DFT results

cubic potassium hexafluoromanganate(IV), $\mathrm{Cs_{K}}$ defect, site fraction 1/8 by HSE -> substitution energy 0.1 eV